We ran HSE06 on an O vacancy holding one H in amorphous InGaZnO4 of low density (5.53 g/cm³) (mean over sites, Fermi level at the conduction band minimum, against ½O2 and ½H2) (remark: a learned potential made the glass; not checked against measurements; some of its traps are shallow in r2SCAN, and may ionise in a larger cell) and found that its defect formation energy E^f[X^q] for q = -1 is 4.01 eV.
We ran optB88-vdW//rev-vdW-DF2 on CH₃CC(ads) on Al₃Sc(111) with Al/Sc termination (remark: the same calculation in rev-vdW-DF2 missed its lab check) and found that its formation energy ΔE_f with respect to gaseous CH₄ and H₂ is 3.27 eV.
When fluorine interstitial (F_i) in a-In-Ga-Zn-O with In:Ga:Zn = 1:3:6 (at a site where it rests at charge -1 as a fluoride ion, with F bonded to Zn at 2.07 Å, Ga at 2.17 Å, In at 2.26 Å, Zn at 2.27 Å, Fermi level at the conduction band minimum, against ½F2) is calculated with HISS (remark: a learned potential made the glass; not checked against measurements; one site in one model), the defect formation energy E^f[X^q] for q = -1 is -3.83 eV.
When a substitutional nitrogen impurity (N_O) in an amorphous oxide of Ga and Zn in the atomic ratio 5:1 (at an O site originally bonded to Ga at 1.86 Å, Ga at 1.89 Å, Ga at 1.98 Å, Fermi level at the conduction band minimum, against ½N2 and ½O2) is calculated with r2SCAN (remark: a learned potential made the glass; not checked against measurements, and a related check on crystals missed; one site in one model; may include the glass's own relaxation), the defect formation energy E^f[X^q] for q = +1 is 6.18 eV and the defect formation energy E^f[X^q] for q = -1 is 3.10 eV.
We ran rev-vdW-DF2 on cyclic CH₂CHCHCHCHCH adsorbed on the Rh(211) surface (remark: this method missed its lab check) and found that its formation energy ΔE_f with respect to gaseous CH₄ and H₂ is 3.85 eV.
We ran HISS on an O vacancy near the interface of SiO₂ on the polar faces of 4H-SiC (2.6 Å into the amorphous SiO2 from interface 1, the Si face, (0001), of 4H-SiC against SiO2, at a site bonded to 2 Si, Fermi level at the VBM of 4H-SiC, against O2 molecules) (remark: one site in one model; the carrier is trapped on other atoms nearby; not checked against measurements) and found that its E^f (q = +1) is 5.24 eV.
We ran RPBE//rev-vdW-DF2 on RuHF4 adsorbed on Al-terminated RuAl(100) (remark: the same calculation in rev-vdW-DF2 missed its lab check) and found that its E_form (ref. Ru(s), HF(g), H₂(g)) is -3.48 eV.
We ran HSE06 on a Si vacancy near the pseudomorphic Si₀.₇₅Ge₀.₂₅/Si(001) interface (2.0 Å into the Si from interface 1, at a site bonded to 4 Si, Fermi level at the VBM of Si0.75Ge0.25, against Si) (remark: one site in one model; not checked against measurements) and found that its E^f (q = -2) is 5.17 eV.
We ran r2SCAN+rVV10//rev-vdW-DF2 on surface-bound SiF₂I on silicon-terminated tetragonal WSi₂(112) (remark: the same calculation in rev-vdW-DF2 missed its lab check; some starts fell apart, so it may be short-lived) and found that its ΔE_form (ref. HF(g), SiH₄(g), HI(g), H₂(g)) is -4.46 eV.
We ran rev-vdW-DF2 on adsorbed OSiO on Mo(321) (remark: this method missed its lab check) and found that its E_f [H₂O(g)/SiH₄(g)/H₂(g) reference] is -4.15 eV.
When SiHCl/δ-Ni₂Si(100) (Ni-terminated, axes b < a < c) is calculated with r2SCAN+rVV10//rev-vdW-DF2 (remark: the same calculation in rev-vdW-DF2 missed its lab check), the E_f [SiH₄(g)/HCl(g)/H₂(g) reference] is -2.37 eV.
We ran RPBE//rev-vdW-DF2 on Ta(N(CH3)2)3 adsorbed on Al-terminated Al3Ta(110) (remark: the same calculation in rev-vdW-DF2 missed its lab check) and found that its energy of formation from Ta(s), CH₄(g), NH₃(g) and H₂(g) is 6.60 eV.
We ran r2SCAN on interstitial O in amorphous In-Zn oxide (In:Zn = 2:1) (at a site where it rests at charge 0 as a peroxide ion, with O bonded to In at 2.18 Å, In at 2.28 Å, In at 2.38 Å, In at 2.59 Å, and O bonded to In at 2.23 Å, In at 2.33 Å, In at 2.49 Å, Fermi level at the conduction band minimum, against ½O2) (remark: a learned potential made the glass; not checked against measurements, and a related check on crystals missed; one site in one model) and found that its defect formation energy E^f[X^q] for q = 0 is 0.83 eV and its defect formation energy E^f[X^q] for q = -2 is -0.30 eV.
We ran rev-vdW-DF2 on SiH₃SiH₂ on F-precovered Ir(111) (11.6 F/nm²) (1.03 nm² cell) (remark: this method missed its lab check on clean surfaces; a bond is so stretched that an adsorbate may be little more than its pieces) and found that its formation energy ΔE_f with respect to gaseous SiH₄ and H₂ is -3.31 eV.
When CH3N(CH3)CH2CHN(CH3)CH3 adsorbed on Co(0001) is calculated with RPBE//rev-vdW-DF2 (remark: the same calculation in rev-vdW-DF2 missed its lab check), the E_f [CH₄(g)/NH₃(g)/H₂(g) reference] is 8.13 eV.
We ran r2SCAN+rVV10//rev-vdW-DF2 on Al(CH3CH(CH2)CH3)(EtCp) adsorbed on Al/Ni-terminated NiAl(110) (remark: the same calculation in rev-vdW-DF2 missed its lab check) and found that its E_form (ref. Al(s), CH₄(g), H₂(g)) is 9.04 eV.
When an O vacancy near the interface of amorphous Al2O3 on amorphous In3GaZn2O8 (3.9 Å into the amorphous In3GaZn2O8 from interface 1, at a site bonded to 1 Ga + 2 In + 1 Zn, Fermi level at the VBM of amorphous In3GaZn2O8, against O2 molecules) is calculated with r2SCAN (remark: one site in one model; not converged with the cell's size; not checked against measurements), the E^f (q = 0) is 3.32 eV.
When a substitutional fluorine impurity (F_O) in an amorphous oxide of Ga and Zn in the atomic ratio 1:5 (at an O site originally bonded to Ga at 1.81 Å, Zn at 1.86 Å, Zn at 1.92 Å, Fermi level at the conduction band minimum, against ½F2 and ½O2) is calculated with DD-PBE0 (remark: a learned potential made the glass; not checked against measurements; one site in one model; the ion has left its site, so it's more like an interstitial near a neutral vacancy), the defect formation energy E^f[X^q] for q = -1 is -0.51 eV.
When NiI(ads) on NiSi(111) with Ni/Si termination is calculated with optB88-vdW//rev-vdW-DF2 (remark: the same calculation in rev-vdW-DF2 missed its lab check), the E_form (ref. Ni(s), HI(g), H₂(g)) is -2.28 eV.
When Hf(N(CH3)2)2(NH2) adsorbed on Hf/N-terminated HfN(100) is calculated with rev-vdW-DF2 (remark: this method missed its lab check; the program warned about an electronic state), the energy of formation from Hf(s), CH₄(g), NH₃(g) and H₂(g) is -0.15 eV.
When adsorbed CH₃CH on the Si-terminated (011) facet of IrSi (axes chosen so that b < a < c) is calculated with r2SCAN+rVV10//rev-vdW-DF2 (remark: the same calculation in rev-vdW-DF2 missed its lab check), the formation energy ΔE_f with respect to gaseous CH₄ and H₂ is 1.20 eV.
When IrCl₂(ads) on IrAl(110) with Al/Ir termination is calculated with optB88-vdW//rev-vdW-DF2 (remark: the same calculation in rev-vdW-DF2 missed its lab check), the E_form (ref. Ir(s), HCl(g), H₂(g)) is -1.05 eV.
We ran r2SCAN+rVV10//rev-vdW-DF2 on AlH₃Cl adsorbate on the aluminum-terminated (001) face of θ-CuAl₂ (remark: the same calculation in rev-vdW-DF2 missed its lab check) and found that its E_form (ref. Al(s), HCl(g), H₂(g)) is -2.61 eV.
When Mo(NH2)Cp adsorbed on Mo/N-terminated β-Mo2N(001) is calculated with r2SCAN+rVV10//rev-vdW-DF2 (remark: the same calculation in rev-vdW-DF2 missed its lab check), the energy of formation from Mo(s), CH₄(g), NH₃(g) and H₂(g) is 4.10 eV.
When adsorbed SiH₂N(C(CH₃)(NCH₃))(CH₃) on the (0001) surface of ruthenium is calculated with RPBE//rev-vdW-DF2 (remark: the same calculation in rev-vdW-DF2 missed its lab check; some starts fell apart, so it may be short-lived), the ΔE_form (ref. CH₄(g), NH₃(g), SiH₄(g), H₂(g)) is 3.68 eV.
We ran HSE06 on a substitutional chlorine impurity (Cl_O) in an amorphous oxide of Ga and Zn in the atomic ratio 1:1 (at an O site originally bonded to Ga at 1.92 Å, Ga at 1.96 Å, Zn at 2.00 Å, Zn at 2.21 Å, Fermi level at the conduction band minimum, against ½Cl2 and ½O2) (remark: a learned potential made the glass; not checked against measurements; one site in one model; the ion has left its site, so it's more like an interstitial near a neutral vacancy; includes a lasting rearrangement of the glass) and found that its defect formation energy E^f[X^q] for q = -1 is 2.36 eV.
When the SiIOCH(CH₂N(CH₃)₂)(CH₃) fragment on the NiSi₂(111) surface terminated by Si is calculated with RPBE//rev-vdW-DF2 (remark: the same calculation in rev-vdW-DF2 missed its lab check), the formation energy (against CH4(g), NH3(g), H2O(g), SiH4(g), HI(g) and H2(g)) is 4.93 eV.
We ran HSE06 on a substitutional fluorine impurity (F_O) in amorphous In-Ga-Zn-O of composition In:Ga:Zn = 2:1:3 (at an O site originally bonded to Ga at 1.89 Å, In at 2.09 Å, In at 2.19 Å, Fermi level at the conduction band minimum, against ½F2 and ½O2) (remark: a learned potential made the glass; not checked against measurements; one site in one model; may include the glass's own relaxation; includes a lasting rearrangement of the glass) and found that its defect formation energy E^f[X^q] for q = +1 is -1.87 eV.
We ran RPBE//rev-vdW-DF2 on adsorbed CH₂C(CH₂)OH on Ni(111) (remark: the same calculation in rev-vdW-DF2 missed its lab check) and found that its E_f [CH₄(g)/H₂O(g)/H₂(g) reference] is 4.26 eV.
We ran rev-vdW-DF2 on Ti(HCl)NCl₃(ads) on TiN(100) with N/Ti termination (remark: this method missed its lab check; some starts fell apart, so it may be short-lived) and found that its energy of formation from Ti(s), HCl(g), NH₃(g) and H₂(g) is -6.94 eV.
When CH₃CH(CH₃)NCH(ads) on CoAl(110) with Al/Co termination is calculated with RPBE//rev-vdW-DF2 (remark: the same calculation in rev-vdW-DF2 missed its lab check), the E_f [CH₄(g)/NH₃(g)/H₂(g) reference] is 3.99 eV.
When N on O's site in amorphous In-Ga-Zn oxide (In:Ga:Zn = 1:4:1) (at an O site originally bonded to Ga at 1.88 Å, Ga at 1.89 Å, Ga at 2.00 Å, Fermi level at the conduction band minimum, against ½N2 and ½O2) is calculated with DD-PBE0 (remark: a learned potential made the glass; not checked against measurements, and a related check on crystals missed; one site in one model; may include the glass's own relaxation; includes a lasting rearrangement of the glass), the defect formation energy E^f[X^q] for q = +1 is 6.87 eV.